Computed values

Q: What does CCSD(T)//ωB97X-D3(BJ) (ωB97X-V for some structures) give for the oxidative addition Ru(C$_6$H$_6$)(g) + NH$_3$(g) → RuH(C$_6$H$_6$)(NH$_2$)(g) (remark: the same calculation in ωB97M-V missed its lab check on activation energies; its basis overbinds saddles with such heavy atoms, so the barrier is probably too low)?
A: The activation enthalpy at 298 K (from separated reactants, singlet path) is 1.7 kJ/mol.

Q: What does PBE0-D3(BJ) give for the gas-phase reaction Si(nBu)(OMe)3 → SiH(OMe)3 + C4H8 (C4H8: 1-butene) (remark: not checked against measurements)?
A: The activation enthalpy at 298 K (one step) is 311.2 kJ/mol and the activation entropy at 298 K and 1 bar (one step) is -27 J/(mol K).

Q: What does PW6B95-D3(BJ)//ωB97X-D3(BJ) give for the gas-phase silylation WH2Cp2 + SiH4 → WH2(SiH3)Cp + CpH (remark: not checked against measurements; the saddle lies below the separated products; part of the path wasn't followed, so the barrier may be higher; strong spin-orbit coupling is left out)?
A: The activation enthalpy at 298 K (from separated reactants, triplet path) is 248.2 kJ/mol.

Q: What does PW6B95-D3(BJ)//ωB97X-D3(BJ) (ωB97X-V for some structures) give for the gas-phase oxidative addition Ru(cymene) + H2O → RuH(cymene)(OH) (cymene: p-cymene) (remark: the same calculation in ωB97M-V missed its lab check on activation energies)?
A: The activation enthalpy at 298 K (from separated reactants, triplet path) is 34.6 kJ/mol.

Q: What does PBE0-D3(BJ)//ωB97X-D3(BJ) give for the gas-phase insertion GeCl4 + SiF2 → GeCl3SiClF2 (remark: the same calculation in ωB97M-V missed its lab check on activation energies)?
A: The activation enthalpy at 298 K (from separated reactants, singlet path) is 32.1 kJ/mol.

Task: estimate the PBE0-D3(BJ) result for the gas-phase reaction AlH2(NHMe) → AlH3 + HN=CH2 (remark: not checked against measurements; the saddle lies below the separated products).
Answer: activation enthalpy at 298 K (one step) 156.8 kJ/mol and activation entropy at 298 K and 1 bar (one step) -6 J/(mol K)

Q: What does PBE0-D3(BJ)//ωB97X-D3(BJ) give for the gas-phase protolysis Ru(C2H5)Cp(CO)2 + CH3OH → Ru(CH3O)Cp(CO)2 + C2H6 (remark: the same calculation in ωB97M-V missed its lab check on activation energies)?
A: The activation enthalpy at 298 K (from separated reactants, singlet path) is 197.0 kJ/mol.

Task: estimate the r2SCAN-D4//PBE0-D3(BJ) result for the gas-phase reaction Hf(tBu)4 → HfH(tBu)3 + Me2C=CH2 (remark: not checked against measurements).
Answer: activation enthalpy at 298 K (one step) 147.4 kJ/mol

Task: estimate the ωB97M-V//PBE0-D3(BJ) in PySCF result for the gas-phase reaction SbH2(OH) → SbH + H2O (remark: not checked against measurements; the products need a change of spin).
Answer: activation enthalpy at 298 K (one step) 204.8 kJ/mol

Q: What does ωB97M-V//PBE0-D3(BJ) give for the gas-phase reaction Co(dmap)2 + H2O → Co(OH)(dmap) + Hdmap (dmap: 1-dimethylamino-2-propoxo) (remark: not checked against measurements; the saddle lies below the separated products; spin-contaminated; the products need a change of spin; the barrier from the reactants' complex may be much higher)?
A: The activation enthalpy at 298 K (one step, from separated reactants) is 11.2 kJ/mol, the Gibbs energy of activation at 298 K and 1 bar (one step, from separated reactants) is 58 kJ/mol, the Gibbs energy of activation at 500 K and 1 bar (one step, from separated reactants) is 89 kJ/mol and the Gibbs energy of activation at 700 K and 1 bar (one step, from separated reactants) is 121 kJ/mol.

Q: What does PBE0-D3(BJ)//ωB97X-D3(BJ) give for the gas-phase abstraction IrCl3 + CH3 → IrCl2 + CH3Cl (remark: the same calculation in ωB97M-V missed its lab check on activation energies; strong spin-orbit coupling is left out)?
A: The activation enthalpy at 298 K (from separated reactants, quartet path) is -1.0 kJ/mol.

Q: What does r2SCAN-D4//PBE0-D3(BJ) give for the gas-phase reaction TiCl4 + NH3 → TiCl3(NH2) + HCl (remark: not checked against measurements; the barrier from the reactants' complex may be much higher)?
A: The activation enthalpy at 298 K (one step, from separated reactants) is 68.3 kJ/mol.

Q: What does r2SCAN-D4//PBE0-D3(BJ) give for the gas-phase reaction Zr(NHiPr)(NMe2)3 → ZrH(NMe2)3 + HN=CMe2 (remark: not checked against measurements; the saddle lies below the separated products)?
A: The activation enthalpy at 298 K (one step) is 139.1 kJ/mol.

Task: estimate the CCSD(T)//PBE0-D3(BJ) result for the gas-phase reaction GaH2(OiPr) → GaH3 + Me2CO (remark: not checked against measurements; the saddle lies below the separated products).
Answer: activation enthalpy at 298 K (one step) 115.9 kJ/mol

Task: estimate the PW6B95-D3(BJ)//ωB97X-D3(BJ) result for the gas-phase reaction WCl5 + Si(OH)(CH3)(OSiH3)2 → W(OSi(CH3)(OSiH3)2)Cl4 + HCl (second reactant: a molecular model of a silanol beside a methyl; surface modeled: a low-k organosilicate) (remark: not checked against measurements; strong spin-orbit coupling is left out).
Answer: activation enthalpy at 298 K (from separated reactants, doublet path) -28.3 kJ/mol

Q: What does ωB97M-V//PBE0-D3(BJ) give for the gas-phase reaction TaCl5 + H2O → TaCl4(OH) + HCl (remark: not checked against measurements; the barrier from the reactants' complex may be much higher)?
A: The activation enthalpy at 298 K (one step, from separated reactants) is 5.1 kJ/mol, the Gibbs energy of activation at 298 K and 1 bar (one step, from separated reactants) is 47 kJ/mol, the Gibbs energy of activation at 500 K and 1 bar (one step, from separated reactants) is 75 kJ/mol and the Gibbs energy of activation at 700 K and 1 bar (one step, from separated reactants) is 103 kJ/mol.

Q: What does PW6B95-D3(BJ)//ωB97X-D3(BJ) give for the gas-phase insertion of Rh(acac) into H$_2$O to form RhH(acac)(OH) (acac: acetylacetonate) (remark: the same calculation in ωB97M-V missed its lab check on activation energies; a ground state's spin is unsure)?
A: The activation enthalpy at 298 K (from separated reactants, singlet path) is -3.8 kJ/mol.

Q: What does ωB97M(2)//PBE0-D3(BJ) give for the gas-phase reaction Ge(NEt2)2 → Ge(NHEt)(NEt2) + C2H4 (remark: not checked against measurements)?
A: The activation enthalpy at 298 K (one step) is 267.6 kJ/mol.

Q: What does r2SCAN-D4//ωB97X-D3(BJ) give for the gas-phase reaction Ru(EtCp)(dmpd) + Si(NH2)4 → Ru(NHSi(NH2)3)(dmpd) + EtCpH (second reactant: a molecular model of an amino group; surface modeled: silicon nitride; EtCpH: 1-ethylcyclopentadiene, dmpd: 2,4-dimethylpentadienyl) (remark: not checked against measurements; the saddle lies below the separated products; another of the model's groups binds in the highest saddle, which may lie too low)?
A: The activation enthalpy at 298 K (from separated reactants, singlet path) is 128.1 kJ/mol.

Q: What does ωB97M-V//PBE0-D3(BJ) give for the gas-phase reaction Si(NiPr2)(OMe)3 → Si(NHiPr)(OMe)3 + propene (remark: not checked against measurements)?
A: The activation enthalpy at 298 K (one step) is 290.3 kJ/mol, the Gibbs energy of activation at 298 K and 1 bar (one step) is 293 kJ/mol, the Gibbs energy of activation at 500 K and 1 bar (one step) is 294 kJ/mol and the Gibbs energy of activation at 700 K and 1 bar (one step) is 294 kJ/mol.

Q: What does r2SCAN-D4//PBE0-D3(BJ) give for the gas-phase reaction SiH3N(CH3)2 → HN(CH3)2 + SiH2 (remark: the same calculation in ωB97M-V missed its lab check on main-group barriers; the saddle lies below the separated products)?
A: The activation enthalpy at 298 K (one step) is 255.6 kJ/mol.

Task: estimate the r2SCAN-D4//PBE0-D3(BJ) result for the gas-phase reaction SbH2(tBu) → SbH + isobutane (remark: not checked against measurements; the products need a change of spin).
Answer: activation enthalpy at 298 K (one step) 167.6 kJ/mol

Task: estimate the PBE0-D3(BJ)//ωB97X-D3(BJ) result for the metathesis reaction In(CH$_3$)$_3$ + SiH$_2$Cl$_2$ → InH(CH$_3$)$_2$ + SiHCl$_2$CH$_3$ in the gas phase (remark: not checked against measurements).
Answer: activation enthalpy at 298 K (from separated reactants, singlet path) 64.3 kJ/mol

Task: estimate the ωB97M-V//PBE0-D3(BJ) result for the gas-phase reaction Zr(OEt)4 → Zr(OH)(OEt)3 + C2H4 (remark: not checked against measurements).
Answer: activation enthalpy at 298 K (one step) 276.9 kJ/mol, Gibbs energy of activation at 298 K and 1 bar (one step) 271 kJ/mol, Gibbs energy of activation at 500 K and 1 bar (one step) 266 kJ/mol and Gibbs energy of activation at 700 K and 1 bar (one step) 261 kJ/mol